DFT results

When a carbon–sulfur defect pair (C(Si)–S(O)) in α-quartz O2Si (charge +1, spin 1/2, about C1 symmetry, nucleus: S with 1 Si at 2.09 Å, part of the defect and with the most spin) is calculated with hybrid DFT (HSE06) (remark: the isotropic part lacks core polarization), the ³³S principal hyperfine coupling constant of smallest magnitude is -75.1 MHz, the ³³S HFC tensor principal component (intermediate in magnitude) is -75.9 MHz and the ³³S principal hyperfine coupling constant of largest magnitude is 175 MHz.

When the reaction Ru(C6H6)(chd)* → Ru(chd)* + C6H6* on Ru(0001) precovered with 7.5 CO per nm² (1.59 nm² cell, chd: 1,3-cyclohexadiene) is calculated with harmonic transition-state theory on rev-vdW-DF2 (remark: this method missed its lab check on clean surfaces' barriers; the path may rise further; only an estimate, as no saddle converged; may be too fast, as any rise to the separated fragments isn't counted), the 200 °C forward rate constant, log10(k/s⁻¹) is 2.5, the 300 °C forward rate constant, log10(k/s⁻¹) is 4.2 and the 400 °C forward rate constant, log10(k/s⁻¹) is 5.3.

When a silicon–silicon defect pair (Si(Al)–Si(Al)) in corundum (Al2O3) (charge -1, spin 1/2, about C3 symmetry, nucleus: O with 1 Si at 1.79 Å and 3 Al at 1.85 to 2.03 Å, 1.79 Å from the atom with the most spin, mean of 3 alike) is calculated with hybrid DFT (HSE06) (remark: this charge is never the stable one), the ¹⁷O HFC principal value Aii (lowest in magnitude) is -57.3 MHz, the ¹⁷O A-tensor eigenvalue of intermediate magnitude is -58.0 MHz, the largest-magnitude principal value of the ¹⁷O hyperfine tensor is -91.5 MHz and the core-polarisation term of the isotropic ¹⁷O HFCC is 7.96 MHz.

We ran HSE06 (partly with r2SCAN force constants) + T-matrix and Boltzmann transport on Cd on C's site in 4H-SiC (P63mc) (4H polytype, hexagonal (h) C site, neutral, 2 unpaired electrons, 1e20 defects/cm³, 300 K, relaxation-time approximation) (remark: the same calculation in r2SCAN missed its lab check; leaves out scattering by the defect's spin or reorientation; from a small supercell, whose images affect the defect strongly) and found that its cut-off frequency below which phonon modes account for 50% of the lattice heat conduction is 3.9 THz and its phonon MFP Λ at κ_cum/κL = 50% is 230 nm.